Calculated properties

a bilayer of BiTeCl (Te-Bi-Cl from the bottom) on BiTeCl (Cl-Bi-Te from the bottom) in AcB CbA stacking, sites lettered from the bottom, anions in capitals / rev-vdW-DF2 (remark: not checked against measurements) / ω_shear (rigid layers): 11.9 cm⁻¹ / rigid-layer breathing mode frequency: 24.4 cm⁻¹